- amorphous In-Ga oxide (In:Ga = 1:2), O atom (bonded to 3 In and 1 Ga; 3.99 Å from the defect) at interstitial H (charge -1; as a hydroxyl; nearest metals In at 2.5 Å, In at 2.5 Å, Ga at 2.5 Å, Ga at 2.6 Å and In at 2.6 Å): DFT-r2SCAN (remark: such values missed their lab check; a learned potential made the glass; metals trap two of the electrons, and in HSE06 such forms are almost never as stable as charge +1) ¹⁷O C_Q 1.63 MHz, asymmetry parameter of the nuclear quadrupole interaction 0.70
- amorphous indium-zinc oxide (1:2 In:Zn), O atom (bonded to 2 In and 2 Zn; 2.99 Å from the defect) at an O vacancy with one H 2.5 Å away (charge -1; as H on metal; the missing O was bonded to 1 In and 3 Zn; the metals nearest to the vacant site are In at 1.6 Å, Zn at 1.8 Å, Zn at 1.8 Å, Zn at 2.1 Å and In at 3.4 Å): DFT-r2SCAN (remark: such values missed their lab check; a learned potential made the glass; it may ionize in a larger cell; metals trap two of the electrons, and in HSE06 such forms are almost never as stable as charge +1) ¹⁷O C_Q -2.88 MHz, asymmetry parameter of the nuclear quadrupole interaction 0.32
- amorphous gallium-zinc oxide (1:5 Ga:Zn), O atom (bonded to 4 Zn; 2.67 Å from the defect) at an O vacancy holding one H (charge -1; as H on metal; the missing O was bonded to 1 Ga and 3 Zn; nearest metals Ga at 1.6 Å, Zn at 1.8 Å, Zn at 2.1 Å, Zn at 2.7 Å and Ga at 3.2 Å): LAK on r²SCAN geometries (remark: such values missed their lab check; a learned potential made the glass; metals trap two of the electrons, and in HSE06 such forms are almost never as stable as charge +1) ¹⁷O C_Q -2.87 MHz
- amorphous indium gallium zinc oxide with an atomic ratio of In:Ga:Zn = 2:1:3, O atom (bonded to 2 In and 2 Zn; 3.10 Å from the defect) at interstitial H (charge -1; as a hydroxyl; nearest metals Zn at 2.5 Å, Ga at 2.7 Å, Zn at 2.7 Å, In at 2.9 Å and In at 2.9 Å): HSE06 on r²SCAN geometries (remark: such values missed their lab check; a learned potential made the glass; it may ionize in a larger cell; metals trap two of the electrons, and in HSE06 such forms are almost never as stable as charge +1; includes a lasting rearrangement of the glass) ¹⁷O C_Q -2.56 MHz
- amorphous indium-gallium oxide (1:5 In:Ga), O atom (bonded to 3 Ga at 1.85 to 1.90 Å) (the highest in coupling of 3 such), non-defective cell, melt-quench realization 7: r²SCAN with semicore states (remark: such values missed their lab check; a learned potential made the glass) ¹⁷O C_Q 6.22 MHz
- amorphous indium gallium zinc oxide with an atomic ratio of In:Ga:Zn = 2:3:1, O atom (bonded to 2 Ga and 1 Zn; 3.56 Å from the defect) at an O vacancy holding one H (charge +1; as H on metal; the missing O was bonded to 2 Ga and 1 Zn; nearest metals Ga at 1.7 Å, Zn at 2.2 Å, Ga at 2.2 Å, Zn at 2.8 Å and Ga at 3.2 Å): LAK on r²SCAN geometries (remark: such values missed their lab check; a learned potential made the glass; includes a lasting rearrangement of the glass) ¹⁷O C_Q 4.94 MHz
- amorphous indium-gallium oxide (1:1 In:Ga), O atom (bonded to 4 In; 2.47 Å from the defect) at an O vacancy (charge +2; the missing O was bonded to 3 In and 1 Ga; nearest metals In at 2.1 Å, Ga at 2.2 Å, In at 2.3 Å, In at 2.6 Å and Ga at 3.4 Å): LAK on r²SCAN geometries (remark: such values missed their lab check; a learned potential made the glass) ¹⁷O C_Q 3.18 MHz
- amorphous indium-zinc oxide (1:1 In:Zn), O atom (bonded to 3 In and 1 Zn; 2.92 Å from the defect) at an O vacancy holding one H (charge +1; as H on metal; the missing O was bonded to 2 In and 2 Zn; nearest metals Zn at 1.9 Å, In at 2.1 Å, Zn at 2.6 Å, In at 3.0 Å and In at 3.6 Å): LAK on r²SCAN geometries (remark: such values missed their lab check; a learned potential made the glass) ¹⁷O C_Q -3.27 MHz
- amorphous In-Ga oxide (In:Ga = 3:1), O atom (neighbours Ga at 1.89 Å (which has 4 O), Ga at 1.97 Å (4 O), In at 2.23 Å (6 O), In at 2.43 Å (5 O); 3.97 Å from the defect) at an O vacancy (charge +2; the missing O was bonded to 2 In and 2 Ga; nearest metals Ga at 2.0 Å, Ga at 2.1 Å, In at 2.6 Å, In at 2.7 Å and In at 3.6 Å): HSE06 on r²SCAN geometries (remark: such values missed their lab check; a learned potential made the glass; the sign means little, as η is near 1) ¹⁷O C_Q -3.59 MHz, asymmetry parameter of the nuclear quadrupole interaction 0.94
- amorphous gallium-zinc oxide (1:2 Ga:Zn), O atom (bonded to 1 Ga and 3 Zn; 3.02 Å from the defect) at an O vacancy (charge 0; the missing O was bonded to 1 Ga and 2 Zn; nearest metals Zn at 1.3 Å, Ga at 1.6 Å, Zn at 1.7 Å, Zn at 3.4 Å and Ga at 3.5 Å): LAK on r²SCAN geometries (remark: such values missed their lab check; a learned potential made the glass) ¹⁷O C_Q 2.77 MHz
- InGaZnO₄ (amorphous, low density, 4.75 g/cm³), O atom (neighbours Ga at 1.88 Å (which has 4 O), In at 2.10 Å (5 O), In at 2.14 Å (5 O); 3.61 Å from the defect) at an O vacancy holding one H (charge -1; as H on metal; the missing O was bonded to 2 In, 1 Ga and 1 Zn; nearest metals In at 1.7 Å, Ga at 2.0 Å, In at 2.4 Å, Zn at 2.7 Å and Zn at 3.4 Å): HSE06 on r²SCAN geometries (remark: such values missed their lab check; a learned potential made the glass; it may ionize in a larger cell; metals trap two of the electrons, and in HSE06 such forms are almost never as stable as charge +1) ¹⁷O C_Q 5.51 MHz, asymmetry parameter of the nuclear quadrupole interaction 0.64
- amorphous indium-zinc oxide (5:1 In:Zn), O atom (bonded to 1 In and 3 Zn; 2.78 Å from the defect) at interstitial H (charge +1; as a hydroxyl; nearest metals In at 2.7 Å, Zn at 2.7 Å, In at 2.8 Å, In at 2.9 Å and In at 3.2 Å): LAK on r²SCAN geometries (remark: such values missed their lab check; a learned potential made the glass; includes a lasting rearrangement of the glass) ¹⁷O C_Q 2.96 MHz